Simulation summary

CCCH₂CHC(O)O(ads) → CCCH₂CC(O)O(ads) + H(ads) on the Ir(100) surface by harmonic transition-state theory on RPBE//rev-vdW-DF2 -> log10 of the forward rate constant in s⁻¹ at 200 °C 11.2, log10 of the forward rate constant in s⁻¹ at 300 °C 11.7, log10 of the forward rate constant in s⁻¹ at 400 °C 12.1, log10 of the reverse rate coefficient in s⁻¹ per surface site at 300 °C, for unit coverages of the reacting species 6.6